First-principles data

A neutral Ga-site vacancy (VGa) (site 2 of 2) in orthorhombic InGa2Al2As5 (space group #44) (30-atom supercell) was studied in LDA, where its mean outward shift of the defect site's first shell of neighbours equals -0.251 Å and its largest shift of a host atom equals 0.284 Å.